First-principles data

MgZn3S4 (Pm) | r²SCAN shifted to the HSE06 gap | onset of direct absorption at 1 per μm: 3.62 eV | calculated onset above band gap: 0.04 eV | onset of direct absorption at 10 per μm: 4.75 eV | direct absorption at 589 nm: 0.00 per μm | efficiency of an ideal solar cell 0.5 μm thick by direct absorption: 0.8 %
C14H8Br2 (P21) | r²SCAN+rVV10 shifted to the HSE06 gap | onset of direct absorption at 1 per μm: 3.68 eV | calculated onset above band gap: 0.07 eV | onset of direct absorption at 10 per μm: 3.70 eV | direct absorption at 589 nm: 0.00 per μm | efficiency of an ideal solar cell 0.5 μm thick by direct absorption: 0.6 %
Rb2ReClF5 (I4mm) | r²SCAN shifted to the HSE06 gap | onset of direct absorption at 1 per μm: 4.03 eV | calculated onset above band gap: 0.15 eV | onset of direct absorption at 10 per μm: 6.58 eV | direct absorption at 589 nm: 0.00 per μm | efficiency of an ideal solar cell 0.5 μm thick by direct absorption: 0.0 %
Na2LiI3 (Immm) | r²SCAN shifted to the HSE06 gap + SOC | onset of direct absorption at 1 per μm: 4.59 eV | calculated onset above band gap: 0.05 eV | onset of direct absorption at 10 per μm: 5.60 eV | direct absorption at 589 nm: 0.00 per μm | efficiency of an ideal solar cell 0.5 μm thick by direct absorption: 0.0 %
C5H5N9 (P-1) | r²SCAN+rVV10 shifted to the HSE06 gap | onset of direct absorption at 1 per μm: 3.78 eV | calculated onset above band gap: 0.03 eV | onset of direct absorption at 10 per μm: 3.79 eV | direct absorption at 589 nm: 0.00 per μm | efficiency of an ideal solar cell 0.5 μm thick by direct absorption: 0.3 %
Ca2(OH)2IBr (Cm) | r²SCAN shifted to the HSE06 gap | onset of direct absorption at 1 per μm: 5.21 eV | calculated onset above band gap: 0.33 eV | onset of direct absorption at 10 per μm: 6.10 eV | direct absorption at 589 nm: 0.00 per μm | efficiency of an ideal solar cell 0.5 μm thick by direct absorption: 0.0 %
LiCrAs2O7 (C2) | r²SCAN+U shifted to the HSE06 gap | onset of direct absorption at 1 per μm: 4.98 eV | calculated onset above band gap: 0.22 eV | onset of direct absorption at 10 per μm: 6.10 eV | direct absorption at 589 nm: 0.00 per μm | efficiency of an ideal solar cell 0.5 μm thick by direct absorption: 0.0 %
BaZn2V2O8 (R-3) | r²SCAN shifted to the HSE06 gap | onset of direct absorption at 1 per μm: 4.75 eV | calculated onset above band gap: 0.05 eV | onset of direct absorption at 10 per μm: 4.79 eV | direct absorption at 589 nm: 0.00 per μm | efficiency of an ideal solar cell 0.5 μm thick by direct absorption: 0.0 %
dehydrated dioptase (copper(II) metasilicate) | r²SCAN shifted to the HSE06 gap | onset of direct absorption at 1 per μm: 4.38 eV | calculated onset above band gap: 0.07 eV | onset of direct absorption at 10 per μm: 4.43 eV | direct absorption at 589 nm: 0.00 per μm | efficiency of an ideal solar cell 0.5 μm thick by direct absorption: 0.0 %
K3Ba2UO6 (C2/m) | r²SCAN+U shifted to the HSE06 gap | onset of direct absorption at 1 per μm: 3.93 eV | calculated onset above band gap: 0.42 eV | onset of direct absorption at 10 per μm: 5.49 eV | direct absorption at 589 nm: 0.00 per μm | efficiency of an ideal solar cell 0.5 μm thick by direct absorption: 0.2 %
NaYW2O8 (I-4) | r²SCAN shifted to the HSE06 gap | onset of direct absorption at 1 per μm: 5.49 eV | calculated onset above band gap: 0.07 eV | onset of direct absorption at 10 per μm: 5.86 eV | direct absorption at 589 nm: 0.00 per μm | efficiency of an ideal solar cell 0.5 μm thick by direct absorption: 0.0 %
NaC2O2 (P21/c) | r²SCAN shifted to the HSE06 gap | onset of direct absorption at 1 per μm: 4.47 eV | calculated onset above band gap: 0.41 eV | onset of direct absorption at 10 per μm: 4.59 eV | direct absorption at 589 nm: 0.00 per μm | efficiency of an ideal solar cell 0.5 μm thick by direct absorption: 0.0 %
RaCaFe4O8 (P-31m) | r²SCAN+U shifted to the HSE06 gap | onset of direct absorption at 1 per μm: 4.72 eV | calculated onset above band gap: 0.02 eV | onset of direct absorption at 10 per μm: 4.81 eV | direct absorption at 589 nm: 0.00 per μm | efficiency of an ideal solar cell 0.5 μm thick by direct absorption: 0.0 %
C5H6N2O2S (P-1) | r²SCAN+rVV10 shifted to the HSE06 gap | onset of direct absorption at 1 per μm: 3.87 eV | calculated onset above band gap: 0.28 eV | onset of direct absorption at 10 per μm: 4.41 eV | direct absorption at 589 nm: 0.00 per μm | efficiency of an ideal solar cell 0.5 μm thick by direct absorption: 0.2 %
Na3UO4 (I4/mmm) | r²SCAN+U shifted to the HSE06 gap | onset of direct absorption at 1 per μm: 5.34 eV | calculated onset above band gap: 1.58 eV | onset of direct absorption at 10 per μm: 5.61 eV | direct absorption at 589 nm: 0.00 per μm | efficiency of an ideal solar cell 0.5 μm thick by direct absorption: 0.0 %
Cs2AgBaCl5 (Cmc21) | r²SCAN+rVV10 shifted to the HSE06 gap | onset of direct absorption at 1 per μm: 4.69 eV | calculated onset above band gap: 0.19 eV | onset of direct absorption at 10 per μm: 6.56 eV | direct absorption at 589 nm: 0.00 per μm | efficiency of an ideal solar cell 0.5 μm thick by direct absorption: 0.0 %
C14H10CdN12S2 (P21/c) | r²SCAN+rVV10 shifted to the HSE06 gap | onset of direct absorption at 1 per μm: 3.67 eV | calculated onset above band gap: 0.43 eV | onset of direct absorption at 10 per μm: 4.41 eV | direct absorption at 589 nm: 0.00 per μm | efficiency of an ideal solar cell 0.5 μm thick by direct absorption: 0.9 %
NaZnSiO3(OH) (P212121) | r²SCAN shifted to the HSE06 gap | onset of direct absorption at 1 per μm: 5.88 eV | calculated onset above band gap: 0.50 eV | onset of direct absorption at 10 per μm: 6.72 eV | direct absorption at 589 nm: 0.00 per μm | efficiency of an ideal solar cell 0.5 μm thick by direct absorption: 0.0 %
BaB2S4 (R-3) | r²SCAN+rVV10 shifted to the HSE06 gap | onset of direct absorption at 1 per μm: 3.97 eV | calculated onset above band gap: 0.08 eV | onset of direct absorption at 10 per μm: 4.10 eV | direct absorption at 589 nm: 0.00 per μm | efficiency of an ideal solar cell 0.5 μm thick by direct absorption: 0.0 %
Cs4CdNi3F12 (R-3m) | r²SCAN+U shifted to the HSE06 gap | onset of direct absorption at 1 per μm: 6.11 eV | calculated onset above band gap: 0.21 eV | onset of direct absorption at 10 per μm: 7.51 eV | direct absorption at 589 nm: 0.00 per μm | efficiency of an ideal solar cell 0.5 μm thick by direct absorption: 0.0 %
Cs3KCo2Cl8 (P-3m1) | r²SCAN+U+rVV10 shifted to the HSE06 gap | onset of direct absorption at 1 per μm: 4.69 eV | calculated onset above band gap: 0.05 eV | onset of direct absorption at 10 per μm: 5.00 eV | direct absorption at 589 nm: 0.00 per μm | efficiency of an ideal solar cell 0.5 μm thick by direct absorption: 0.0 %
ZnThN2 (R-3m) | r²SCAN shifted to the HSE06 gap | onset of direct absorption at 1 per μm: 3.26 eV | calculated onset above band gap: 0.18 eV | onset of direct absorption at 10 per μm: 3.38 eV | direct absorption at 589 nm: 0.00 per μm | efficiency of an ideal solar cell 0.5 μm thick by direct absorption: 2.4 %
MgIn2F8 (C2/m) | r²SCAN shifted to the HSE06 gap | onset of direct absorption at 1 per μm: 6.50 eV | calculated onset above band gap: 0.08 eV | onset of direct absorption at 10 per μm: 7.50 eV | direct absorption at 589 nm: 0.00 per μm | efficiency of an ideal solar cell 0.5 μm thick by direct absorption: 0.0 %
ULMOF-2 (Li2BPDC) | r²SCAN+rVV10 shifted to the HSE06 gap | onset of direct absorption at 1 per μm: 3.70 eV | calculated onset above band gap: 0.13 eV | onset of direct absorption at 10 per μm: 3.71 eV | direct absorption at 589 nm: 0.00 per μm | efficiency of an ideal solar cell 0.5 μm thick by direct absorption: 0.5 %